[DFT-HSE06] orthorhombic Mg₂BaO₃ (No. 71), -1.5% biaxial strain in the (010) plane: calculated min. direct gap = 5.012 eV
[DFT-r2SCAN] cubic TlLiK₂Cl₆ (No. 225): calculated min. direct gap = 2.115 eV